DFT results

According to OFR2, a neutral phosphorus vacancy (VP) (site 1 of 2) in In6N2P3As (space group Cm) (36-atom supercell, referenced to the pure elements) (remark: doubtful: it includes the strain energy of another functional's geometry) has a defect formation energy of 1.8 eV.
According to PET-OMat-S (machine-learned potential), HfTiVS4Te2 (space group Cm) (remark: doubtful: it includes the strain energy of another functional's geometry) has an energy of mixing from Hf2VS4Te2 and Ti2VS4Te2 in the C2/m structure of 13.17 meV/atom.
At the HSE06 level, Ga3N2P (space group Imm2) shows a calculated band gap of 1.0 eV.
At the PET-OMat-S (machine-learned potential) level, the (10-10) surface of NbCoP (space group P-62m) (20.8 Å thick) shows a surface energy of 2.3 J/m².
According to PBEsol, CsKCd2Sb2 (space group C2/m) has a volume of 36 Å³ per atom.
At the r2SCAN+D3(BJ) level, TaW3S2Se6 (space group P-6m2) shows a lattice constant a of 3.300 Å and a lattice constant c of 25.75 Å.
According to r2SCAN, O substituting for P in LaNiP (space group P63/mmc) (1 in 12) has a lattice constant a of 4.012 Å, a lattice constant c of 16.59 Å, a mean distance from the doped site to its 3 nearest neighbours of 2.369 Å and a change in volume per atom of 0.576 %.
According to vdW-DF2, a neutral titanium vacancy (VTi) in TiAl2Cl8 (space group C2/c) (44-atom host supercell) has a net spin moment of the cell of 4 μB and a largest spin moment on one atom of 1.524 μB.
At the LDA level, YScAgCu (space group F-43m) shows a density of states within about 0.2 eV of the Fermi level of 0.710 states/eV per atom.
According to HSE06, In4Ga3BP8 (space group P2) has a calculated widest gap near the Fermi level of 1.582 eV and a calculated gap between filled and empty levels of 1.582 eV.
At the PBEsol level, the (0001) surface of PuCl3 (space group P6_3/m) (8.3 Å thick) shows a largest spin moment on one atom of 4.678 μB.
At the r2SCAN level, the (010) surface of Hf5TaC6 (space group C2/m) (4.9 Å thick) shows a surface energy of 3.9 J/m².
At the r2SCAN level, the (110) surface of WPt2Cu (space group P4/mmm) (5.9 Å thick) shows a density of states within about 0.2 eV of the Fermi level of 0.503 states/eV per atom.
At the r2SCAN level, the (0001) surface of Ir3Al4 (space group R-3m) (6.7 Å thick) shows a surface energy of 1.7 J/m².
According to DD-PBE0, Ga substituting for B (next to 3 P and 1 Sb) in B3P2Sb (space group Imm2) (1 in 27) has a calculated widest gap near the Fermi level of 1.083 eV and a calculated gap between filled and empty levels of 1.083 eV.
According to HSE06, the (101) surface of Au4Al (space group I4/m) (11.6 Å thick) has a work function of 4.8 eV.